Task: estimate the r2SCAN+rVV10, averaged at 300 K result for cubic Tl$_2$SnCl$_6$ in Fm$\bar{3}$m.
Answer: ⟨m$_h$*⟩ 1.53 m_e

Task: estimate the r2SCAN+rVV10, averaged at 300 K result for Na2PbF6 in R-3.
Answer: ⟨m$_h$*⟩ 14.19 m_e

Task: estimate the r2SCAN+rVV10, averaged at 300 K result for ilmenite-type CaSnO$_3$.
Answer: ⟨m$_h$*⟩ 3.46 m_e

Task: estimate the r2SCAN+rVV10, averaged at 300 K result for dolomite-type CaSn(BO$_3$)$_2$.
Answer: ⟨m$_h$*⟩ 3.20 m_e